First-principles data

Calculations on S4Sb4Se4Si in Imm2 with hybrid DFT (HSE06) yield a median energy of the optical transitions of 4.218 eV and an energy of mixing from Sb4SiSe8 and Sb4SiS8 in the F-43m structure of 3.485 meV/atom.
Calculations on zinc replacing magnesium (site 2 of 2) in beta-MgMoO4 in C2/m (substituted fraction x = 1/4) with SCAN yield a median energy of the optical transitions of 7.593 eV.
With TASK, we obtain for GaInO3 in Cmc2_1 a median energy of the optical transitions of 11.12 eV.
Calculations on NaSbS2 in C2/m with LAK yield a median energy of the optical transitions of 4.340 eV.
Calculations on beta-cristobalite-type GeO2 in I-42d with hybrid DFT (HSE06) yield a median energy of the optical transitions of 12.94 eV.
Calculations on Ag4B4SSe6Te in P1 with M08-HX yield a median energy of the optical transitions of 8.021 eV.
With hybrid DFT (HSE06), we obtain for AlLiSe4Sn in Imma a median energy of the optical transitions of 5.788 eV.
Calculations on F14In2Lu3Sc in Imm2 with DFT-PBEsol yield a median energy of the optical transitions of 8.931 eV and an energy of mixing from Sc2InF7 and Lu2InF7 in the Cmmm structure of 2.737 meV/atom.
Calculations on Cu2ZnSiSe4 in Fmm2 with hybrid DFT (HSE06) yield a median energy of the optical transitions of 6.064 eV.
Calculations on O5SeSn in C2/c with r²SCAN-L yield a median energy of the optical transitions of 8.911 eV.
With DFT (r2SCAN), we obtain for niobium replacing bismuth in Bi2O6Sr in P-31m (dopant: Nb, 16.7%) a median energy of the optical transitions of 7.426 eV.
With HSEsol, we obtain for Os4SiGe3 in R3 a median energy of the optical transitions of 3.843 eV.
Calculations on ordered Ga0.25Al0.75P in Pmm2 (-0.75% biaxial epitaxial strain on (100), i.e. {110} referred to the cubic parent cell) with DFT-PBEsol yield a median energy of the optical transitions of 4.579 eV.
Calculations on Sc substituting for Ga in wurtzite GaN in P63mc (1 in 18) with DFT (r2SCAN) yield a median energy of the optical transitions of 7.901 eV.
Calculations on ordered Zr0.5Ti0.5O2 in Pmc2_1 with revPBE0 yield a median energy of the optical transitions of 9.380 eV.
Calculations on NbRbSe4Tl2 in I-42m with DFT-PBEsol yield a median energy of the optical transitions of 3.960 eV.
Calculations on AgLaO8S2 in P-3m1 with hybrid DFT (HSE06) yield a median energy of the optical transitions of 13.63 eV.
Calculations on Li4Zn2SiGeS8 in C2 with hybrid DFT (HSE06) yield a median energy of the optical transitions of 7.777 eV.
Calculations on HfTiZr2S8 in C2 with r²SCAN+D3(BJ) yield a median energy of the optical transitions of 3.725 eV and an energy of mixing from HfZrS4 and TiZrS4 in the C2/c structure of 4.156 meV/atom.
Calculations on O6V2Zn in C2 with DFT-PBEsol yield a median energy of the optical transitions of 5.401 eV.
With DFT-PBEsol, we obtain for S5SnSr4 in I4/m a median energy of the optical transitions of 4.492 eV.
Calculations on GeHf3O8 in P2 with DFT-PBEsol yield a median energy of the optical transitions of 8.815 eV and an energy of mixing from GeO2 and HfO2 in the Pbcn structure of 24.93 meV/atom.
Calculations on SnSi3 in P1 with DFT-PBEsol yield a median energy of the optical transitions of 2.270 eV and an energy of mixing from Si and Sn in the P43212 structure of 90.30 meV/atom.
Calculations on O12TeW3 in R-3 with hybrid DFT (HSE06) yield a median energy of the optical transitions of 5.870 eV.